DFT results

Formula	Space group	Theory	Mean atomic volume [Å³ per atom]
TlCdPuBr6	P-31c	r²SCAN+U	37.1